Computed values

- CoSi2, (111) film, about 9 Å thick, with W for the outermost Si: optB88-vdW density of states N(E) averaged over approximately E_F ± 0.2 eV 0.556 states/eV per atom, electron spin polarization in an energy window around E_F 36.20 %, max. atomic spin moment m_s 0.379 μB
- Ta2NbSi6 (space group No. 21), (001) facet, 19.8 Å film: PBE density of states N(E) averaged over approximately E_F ± 0.2 eV 0.587 states/eV per atom
- ZrTiGe2Si2 (space group No. 22): PBEsol density of states N(E) averaged over approximately E_F ± 0.2 eV 0.356 states/eV per atom
- Hf3TiC2N2 (space group No. 99), (110) facet, 11.4 Å film: PBE density of states N(E) averaged over approximately E_F ± 0.2 eV 0.227 states/eV per atom
- 1T-TaSe2 (space group P-3m1), sheet, 2 layers: optB88-vdW density of states N(E) averaged over approximately E_F ± 0.2 eV 0.587 states/eV per atom
- Ta2NbC3 (space group C2/m), (100) surface, 6.7 Å film: PBE density of states N(E) averaged over approximately E_F ± 0.2 eV 0.331 states/eV per atom
- NbSn2Se6 (space group No. 12), nanosheet, 2 layers: PBE+D3(BJ) density of states N(E) averaged over approximately E_F ± 0.2 eV 0.220 states/eV per atom
- gamma-titanium aluminide, (110) facet, 10.0 Å film: PBE density of states N(E) averaged over approximately E_F ± 0.2 eV 0.902 states/eV per atom
- γ-TiCu (space group No. 129): PBEsol density of states N(E) averaged over approximately E_F ± 0.2 eV 0.598 states/eV per atom, mean magnitude of the group velocity on the Fermi surface 3.828 10⁵ m/s
- Co2CSe (space group No. 31), (100) facet, 7.0 Å film: AM05 density of states N(E) averaged over approximately E_F ± 0.2 eV 0.606 states/eV per atom
- TaSnSe4 (space group No. 10), nanosheet, 1 layer: LDA (remark: doubtful: the cell's symmetry or starting geometry may have kept it from a lower structure) density of states N(E) averaged over approximately E_F ± 0.2 eV 0.440 states/eV per atom
- Sn2Si2Ge3C (space group No. 8), (010) facet, 5.8 Å film: r2SCAN (remark: doubtful) density of states N(E) averaged over approximately E_F ± 0.2 eV 0.268 states/eV per atom
- molybdenum diboride (MoB2) (space group No. 194): PBE density of states N(E) averaged over approximately E_F ± 0.2 eV 0.209 states/eV per atom
- ScAu2 (space group No. 139), (100) facet, 8.8 Å film: PW91 density of states N(E) averaged over approximately E_F ± 0.2 eV 0.554 states/eV per atom
- iron palladium (FePd) (space group No. 194), (10-10) facet, 9.3 Å film: LDA density of states N(E) averaged over approximately E_F ± 0.2 eV 0.873 states/eV per atom, electron spin polarization in an energy window around E_F -63.89 %, max. atomic spin moment m_s 2.951 μB
- TiIrO4 (space group No. 65), (010) facet, 6.5 Å film: PBEsol density of states N(E) averaged over approximately E_F ± 0.2 eV 0.623 states/eV per atom